compound, case, method, remark, QCC C_Q for Zn-67 [MHz]
melt-quenched amorphous InGaZnO4 (quench rate 3 K/ps), "Zn atom (bonded to 5 O at 1.89 to 2.33 Å), defect-free quenched configuration #5", LAK on r2SCAN geometries, such values missed their lab check; a learned potential made the glass, -31.9